Simulation summary

Calculations on a Ga atom (bonded to 4 O; 2.40 Å from the defect) at interstitial H (charge -1; as a hydroxyl; nearest metals Zn at 2.4 Å, Ga at 2.4 Å, Ga at 2.4 Å, Ga at 2.5 Å and Ga at 2.7 Å) in amorphous In-Ga-Zn oxide (In:Ga:Zn = 1:4:1) with r²SCAN (remark: not checked against measurements; a learned potential made the glass; metals trap two of the electrons, and in HSE06 such forms are almost never as stable as charge +1; includes a lasting rearrangement of the glass; without the cell's charged background, about 0.2 eV higher per unit of positive charge; with the core hole its sign may differ) yield an initial-state Ga 1s binding energy relative to the average for gallium in the defect-free film of 0.16 eV and a Ga 1s BE shift (initial state only, same atom, defective minus pristine) of 0.10 eV.
Calculations on a neutral P atom on C's site in clean C(001)-2×1 (diamond) (1.01 nm² cell) with RPBE//r2SCAN+rVV10 (remark: r2SCAN+rVV10 missed its lab check; a carrier lies partly on the slab's underside; a structure isn't fully relaxed; its electronic state is in doubt; the reference's carrier lies at the surface, so it depends on that one's depth) yield an E_seg, 9th → 2nd layer (negative if favorable) of -3.07 eV.
With LAK on r2SCAN geometries, we obtain for an O atom (bonded to 1 Ga and 3 Zn; 3.68 Å from the defect) at an O vacancy (charge 0; the missing O was bonded to 3 Zn; nearest metals Zn at 1.6 Å, Zn at 1.7 Å, Zn at 2.1 Å, Zn at 3.0 Å and Zn at 3.0 Å) in a-InGaZnO (In:Ga:Zn = 1:1:4) (remark: such values missed their lab check; a learned potential made the glass) a nuclear quadrupole coupling constant C_Q of ¹⁷O of -2.76 MHz.
With PBEsol + harmonic transition-state theory on rescaled r2SCAN geometries and vibrations, we obtain for I migration by the interstitial mechanism in Ni3Si (Pm-3m) (at rest I takes a site of Si and pushes that atom out, under 1 bar each of HI and H2, as if the solution stayed dilute and no compound formed) (remark: not checked against measurements; the lowest interstitial has a host atom off its site, which may take a high barrier to reach; the whole cell distorts with the interstitial, so it may depend much on the cell's size; the small cell strains the interstitial, raising its energy; the small cell strains the saddle, raising its energy; one saddle of the network is mostly a move of host atoms, with an assumed prefactor; a lower path may have been missed; reaching this path from the most stable site may cost more) a log10 P (permeability in atoms/m/s, T = 100 °C) of -110.7, a log10 P (permeability in atoms/m/s, T = 400 °C) of -53.9 and a log10 P (permeability in atoms/m/s, T = 800 °C) of -27.5.
Calculations on a platinum atom occupying an aluminum lattice site (PtAl) in aluminum nitride (charge 0, spin 3/2, about C3v symmetry, nucleus: Al with 4 N at 1.89 to 1.91 Å, 5.02 Å from the atom with the most spin) with PBEsol on HSE06 geometries yield a ²⁷Al quadrupolar coupling constant of 2.24 MHz and a Voronoi spin population of the atom of 0.005 electrons.
Calculations on Ge on 1L 1T-HfS2 (one adsorbed atom) with transition-state theory on HSE06//r2SCAN+rVV10 with r2SCAN+rVV10's prefactor (remark: the same calculation in r2SCAN+rVV10 missed its lab check on barriers; the program warned about an electronic state; may depend on the cell and k-mesh) yield a k_hop per path along the easiest direction (T = 25 °C) of 34000 s⁻¹, a k_hop per path along the easiest direction (T = 100 °C) of 1.4e+06 s⁻¹, a k_hop per path along the easiest direction (T = 250 °C) of 1e+08 s⁻¹ and a k_hop per path along the easiest direction (T = 400 °C) of 1.1e+09 s⁻¹.
Calculations on a shorted Ga0.67Sc0.33N thin-film capacitor (wurtzite structure, (0001) orientation) with ZrB2(0001) electrodes terminated by boron (8 cation planes thick, ordered alloy with zigzag chains of the rarer cation, AlB2-type ZrB2 strained to fit the film, abrupt single-domain model) with PBEsol with a finer k-mesh on r2SCAN+rVV10 geometries (remark: the same calculation in HSE06 missed its lab check) yield an electron Schottky barrier height with polarization pointing away from the interface of 1.11 eV, an electron Schottky barrier height with polarization pointing toward the interface of 1.93 eV, a p-type Schottky barrier with polarisation pointing away from the interface of 1.94 eV and an EF − EV at the interface that the polarisation points towards of 1.12 eV.
With RPBE//rev-vdW-DF2, we obtain for the reaction NiCp2(g) + SiCl4(g) + 3 H2(g) → NiSi(s) + 2 CpH(g) + 4 HCl(g) (remark: this method missed its lab check, putting depositions too far uphill) a Gibbs free energy of reaction at 200 °C and 1 bar partial pressure of each gas of 0.09 eV, a Gibbs free energy of reaction at 300 °C and 1 bar partial pressure of each gas of -0.10 eV and a Gibbs free energy of reaction at 400 °C and 1 bar partial pressure of each gas of -0.28 eV.
With PBE0-D3(BJ)/SMD//B3LYP-D4, we obtain for HF-mediated Si–Ge bond scission in the SiGe model cluster SiH(GeH3)F-GeH3 in water (3 further explicit waters, etchant at 1 mol/L, associative path) (remark: this method missed its lab check; in ωB97M-V/SMD it lies below a neighboring minimum, so is no barrier from that side) a free energy of TS1 (Si–F formation with H transfer) relative to the isolated reactants at 25 °C of 31.2 kJ/mol and a ΔG(TS3, H transfer) vs. separated reactants at 25 °C of 56.9 kJ/mol.
Calculations on a titanium–beryllium defect pair (TiGa–BeGa) in β-gallia (C2/m) (charge 0, at a 4-fold site of Ga and a 6-fold site of Ga, C1 symmetry, local vibrational mode: the only one) with PBEsol at r2SCAN's lattice (remark: its lab check passed, but had no case like this; may lie within the host's longitudinal optical band) yield a harmonic wavenumber of 809 cm-1.
With r²SCAN, we obtain for magnesium aluminum oxide (Fd-3m) (spinel structure, in tension along [100], other stresses relaxed) a relative change in volume ΔV/V0 under 15% tensile strain of 5.9 %.
With r2SCAN+rVV10//rev-vdW-DF2, we obtain for solid In(C8H13O3)3 (C8H13O3 has SMILES CC([O-])=CC(=O)OC(C)(C)C) (molecular crystal, space group P21/c, 4 formula units per primitive cell, hypothetical packing copied from the Fe analogue) (remark: the same calculation in rev-vdW-DF2 missed its lab check on differences between like compounds) an electronic sublimation energy (no vibrational corrections) of 167.8 kJ/mol and a subl. enthalpy (298 K, ΔE_static − 2RT approximation) of 162.9 kJ/mol.
Calculations on an O atom (neighbours Ga at 1.86 Å (which has 4 O), Ga at 1.90 Å (5 O), Zn at 1.96 Å (4 O); 3.1 Å from the defect) at an O vacancy holding two H (charge 0; as two H on metals; the missing O was bonded to 4 Zn; nearest metals Zn at 1.6 Å, Zn at 1.8 Å, Zn at 2.3 Å, Zn at 2.6 Å and Zn at 3.4 Å) in amorphous GaZnO_x (Ga/Zn = 1/2) with HSE06 on r2SCAN geometries (remark: such values missed their lab check; a learned potential made the glass) yield a nuclear quadrupole coupling constant C_Q of ¹⁷O of 3.01 MHz and a quadrupolar asymmetry parameter ηQ of 0.44.
Calculations on a chlorine atom occupying a carbon lattice site (ClC) in 4H-silicon carbide (4H polytype, charge +1, on the C site with 4 Si at 1.88 to 1.90 Å, atom: Si with 3 C at 1.84 to 1.85 Å and 3 Si at 2.48 to 2.50 Å, 2.6 Å from the defect) with PBEsol ΔSCF on r2SCAN geometries (remark: such values missed their lab check; the ground state's spin is unsure; the frozen core may make Si's shifts 10 to 20% too large) yield a ΔEB(Si 2p) relative to the same site in the perfect lattice of -0.69 eV and a Si 2p core-level shift with respect to the site-averaged pristine bulk value of -0.71 eV.
With RPBE//rev-vdW-DF2, we obtain for Co(iPr-dad) adsorbed on Co/Si-terminated CoSi(100) precovered with 15.4 Si per nm² (1.56 nm² cell, iPr-dad: 1,4-diisopropyl-1,4-diazabutadiene) (remark: the same calculation in rev-vdW-DF2 missed its lab check on clean surfaces; the surface itself rearranges; the layer rearranges into a higher form than its reference, and a lower one may exist; the layer is metastable) a formation energy relative to Co(s), CH4(g), NH3(g) and H2(g) of 8.08 eV and a change in E_ads with respect to the pristine surface (positive = less strongly bound) of -1.14 eV.
With ωB97X-D3(BJ), we obtain for the gas-phase reaction Ti(NH2)2Cl2 + NH3 → Ti(NH2)3Cl + HCl a ΔS_rxn at 298 K and 1 bar of -10.2 J/(mol K) and a change in zero-point energy on reaction of -9.4 kJ/mol.
Calculations on the gas-phase ligand exchange SiH2I2 + SiCl(CH3)3 → SiHClI2 + SiH(CH3)3 with ωB97M-V//ωB97X-D3(BJ) (remark: not checked against measurements) yield a ΔH‡(298 K) relative to separated reactants on the singlet surface of 172.5 kJ/mol.
Calculations on the band of the Si-N stretch of NH2 bonded to Si (mixed with the motion of the slab's own bonds; rock of NH2 bonded to Si; 5 modes per cell) at the reacting site after the step N-H* + HfI4 → N-HfI3* + HI on β-phase Si3N4 (0001) surface with areal densities of 6.0 NH2/nm² and 6.0 NH/nm² (1.5 nm² cell) with rev-vdW-DF2 (remark: the product may have lower forms) yield an average length of the stretching bonds of 1.732 Å.
With r2SCAN-D4//ωB97X-D3(BJ), we obtain for the reactant complex of the gas-phase reaction Si(CH3)2(N(CH3)2)2 + Si(OH)3(Si(OH)3) → Si(CH3)2(N(CH3)2)(Si(OH)3) + Si(OH)3(N(CH3)2) (singlet; second reactant: a molecular model of an oxygen vacancy, which is an Si-Si bond; surface modeled: silica) (remark: not checked against measurements) an enthalpy change from the free reactants at 298 K of -54.1 kJ/mol.
Calculations on rhenium diffusion via vacancies in Ru2Al3 (I4/mmm) (on Al's site, paired with a vacancy of Al) with PBEsol on r2SCAN geometries (remark: the same calculation in r2SCAN missed its lab check) yield an activation energy for diffusion with a frozen-in vacancy concentration of 0.78 eV.
Calculations on the surface reaction N2O(ads) → NO(ads) + N(ads) on Cp-covered Ir(111) (1.9 Cp nm⁻²) (1.61 nm² cell) with harmonic transition-state theory on optB88-vdW//rev-vdW-DF2 (remark: the same calculation in rev-vdW-DF2 missed its lab check on clean surfaces' barriers; the layer rearranges into a lower form than its reference; the layer has a lower arrangement that the search missed; the barrier may be too high, as the path starts above the reactants' lowest state; counts from the reactant's rearranged layer; the top may be too high, as its layer is in a higher form than the reactant's) yield a base-10 logarithm of the forward reaction rate constant in s⁻¹ at 200 °C of 5.6, a base-10 logarithm of the forward reaction rate constant in s⁻¹ at 300 °C of 7.0 and a base-10 logarithm of the forward reaction rate constant in s⁻¹ at 400 °C of 7.9.
Calculations on an arsenic atom occupying a phosphorus lattice site (AsP) in InAlP2 (P-4m2) (with the pure elements as reservoirs) with HSE (remark: not checked against measurements) yield a defect formation energy E^f for a mid-gap Fermi level of 0.14 eV, a most stable charge state with the Fermi level at midgap of 0.00 e and a formation energy (charge 0, Fermi level at VBM) of 0.14 eV.
Calculations on Al-doped Σ3 (112)[1-10] symmetric tilt grain boundary in bcc W (one solute atom per 0.74 nm²) with r²SCAN (remark: this method missed its lab check) yield a segregation energy at the most stable site, relative to a substitutional site in bulk W (negative = favorable segregation) of -0.19 eV.
With r2SCAN+rVV10, we obtain for the band of the bend of OH bonded to Si (mixed with the Si-O stretch of OH bonded to Si; motion of the slab's own bonds; the 3rd highest in wavenumber of 3 such; 2 modes per cell) at the reacting site before the step O-H* + SiH3(NiPr2) → O-SiH3* + HNiPr2 on amorphous SiO2 surface with 4.1 OH groups per nm² (1.5 nm² cell) (remark: not checked against measurements; one small patch, and a learned potential made the glass) a surface-normal component of the infrared intensity per cell of 81 km/mol.
Calculations on Tc on Ga's site in zinc-blende GaP (F-43m) (in its lowest form at each charge) with DD-r2SCAN (remark: not checked against measurements) yield a (0/1-) charge transition level above the VBM of 1.78 eV, a pressure coefficient of the (0/-1) transition level relative to the valence band maximum of 1 meV/GPa and a d(EC − ET)/dp, 0/-1 level of -19 meV/GPa.
Calculations on an In atom (neighbours O at 2.10, 2.10, 2.12, 2.23 and 2.24 Å; nearest metal Zn at 2.98 Å; 2.97 Å from the defect) at an O vacancy (charge +2; the missing O was bonded to 2 In and 2 Zn; nearest metals Zn at 2.2 Å, Zn at 2.7 Å, In at 2.8 Å, In at 3.0 Å and Zn at 3.1 Å) in amorphous In-Zn oxide (In:Zn = 1:2) with r2SCAN ΔSCF (remark: not checked against measurements; a learned potential made the glass; without the cell's charged background, about 0.2 eV higher per unit of positive charge) yield an In 3d core-level shift (CLS) from the mean In binding energy in the pristine film of 0.13 eV.
With ωB97M-V//ωB97X-D3(BJ), we obtain for Al(CH3)2Cl + SiH(CH3)3 → AlH(CH3)Cl + Si(CH3)4 (gas-phase ligand exchange) (remark: not checked against measurements) a 298 K reaction enthalpy of 1.5 kJ/mol, a ΔrG(100 °C, 1 bar) of 7.9 kJ/mol, a ΔrG(200 °C, 1 bar) of 9.2 kJ/mol, a ΔrG(300 °C, 1 bar) of 10.3 kJ/mol and a ΔrG(400 °C, 1 bar) of 11.3 kJ/mol.
With LAK on r2SCAN geometries, we obtain for a Ga atom (bonded to 4 O; 3.17 Å from the defect) at an O vacancy with one H 3.1 Å away (charge -1; as H on metal; the missing O was bonded to 2 Ga and 1 Zn; the metals nearest to the vacant site are In at 1.8 Å, Zn at 2.1 Å, Ga at 2.7 Å, In at 3.0 Å and Ga at 3.1 Å) in a-InGaZnO (In:Ga:Zn = 1:1:2) (remark: such values missed their lab check; a learned potential made the glass; it may ionize in a larger cell; metals trap two of the electrons, and in HSE06 such forms are almost never as stable as charge +1) a ⁷¹Ga quadrupole coupling C_Q (eQV_zz/h) of -12.3 MHz.
With rev-vdW-DF2//r2SCAN+rVV10, we obtain for the reaction Ni* + 2 Cl* + C2H6(g) → NiCl(C2H5)(g) + HCl(g) at the added Ni atom (originally bonded to 4 Cl) on NiCl2(10-14) with one added NiCl2 unit (1.44 nm² cell) (remark: r2SCAN+rVV10 missed its lab check on which materials etch; another spin state is close in energy) an overall ΔE per removed atom of 2.12 eV.
With PBEsol on r2SCAN+rVV10 geometries, we obtain for the 180-degree domain wall lying in (010) in ferroelectric Pca21 Hf0.821Ti0.179O2 (with the tetragonal pattern reversed and the polar layers in register, which is locally Pbca, one random arrangement of 168 sites) (remark: not checked against measurements) a domain wall energy density of -8 mJ/m².
Calculations on gaseous Hf(OMe)4(py) (name: tetramethoxo(pyridine)hafnium) with binary-encounter-Bethe (BEB) theory on Hartree-Fock orbitals with an ωB97M-V threshold (remark: not checked against measurements) yield an electron-impact TICS at 70 eV of 33.5 Å², an electron-impact TICS at 100 eV of 33.3 Å², an electron-impact TICS at 200 eV of 27.3 Å², an electron-impact TICS at 500 eV of 16.4 Å² and an electron-impact TICS at 1000 eV of 10.1 Å².
With HSE06 on r2SCAN+rVV10 geometries, we obtain for Hf0.5Zr0.5O2 (polar orthorhombic, No. 29) doped with Y and W on 12.5% and 6.25% of the cation sites respectively (stress-free, one quasi-random Hf13Zr13Y4W2O64 cell, uniform polarization reversal with oxygen crossing the cation planes, through Pbcm) (remark: not checked against measurements) a barrier height for polarization switching of 199.6 meV per formula unit.